Simulation summary

Crystal  Space group  Case  Functional  Remark  Result
trigonal Ni₂Al₃  P3̄m1  Ta diffusion via vacancies, substitutional on the Ni site, paired with a Ni vacancy, chemical potentials limited by the elemental phases or spontaneous vacancy formation, competing compounds neglected  RPBE on r2SCAN geometries  the same calculation in r2SCAN missed its lab check; may not be converged with the cell's size; an upper bound; diffusion in real samples may be far faster  activation energy of diffusion with equilibrium vacancies (Ni-rich) 2.74 eV; activation energy of diffusion with equilibrium vacancies (Al-rich) 1.26 eV
cubic ZrC  Fm3̄m  Ag diffusion via vacancies, substitutional on the C site, paired with a C vacancy, chemical potentials limited by the elemental phases or spontaneous vacancy formation, competing compounds neglected  RPBE on r2SCAN geometries  the same calculation in r2SCAN missed its lab check; diffusion in real samples may be far faster  activation energy of diffusion with equilibrium vacancies (Zr-rich) 3.00 eV; activation energy of diffusion with equilibrium vacancies (C-rich) 3.88 eV
hexagonal MoC  P6̄m2  Rh diffusion via vacancies, substitutional on the C site, paired with a C vacancy, chemical potentials limited by the elemental phases or spontaneous vacancy formation, competing compounds neglected  r²SCAN  this method missed its lab check; an upper bound; diffusion in real samples may be far faster  activation energy of diffusion with equilibrium vacancies (Mo-rich) 3.58 eV; activation energy of diffusion with equilibrium vacancies (C-rich) 4.01 eV
tetragonal Ru₂Al₃  I4/mmm  Nb diffusion via vacancies, solute Nb substituted for Ru plus an Ru vacancy as the starting pair, whose minimum-energy configuration has Nb on the Al site, rich conditions bounded by the pure elements or by vacancies forming spontaneously, ignoring competing phases  RPBE on r2SCAN geometries  the same calculation in r2SCAN missed its lab check; an upper bound; diffusion in real samples may be far faster  activation energy of diffusion with equilibrium vacancies (Ru-rich) 5.07 eV; activation energy of diffusion with equilibrium vacancies (Al-rich) 3.39 eV